Simulation summary

Task: estimate the r2SCAN result for the neutral Au_{Sc} defect in ScNi₂Au (space group P4/mmm) (32-atom cell, from the pure elements).
Answer: ΔEf 2.14 eV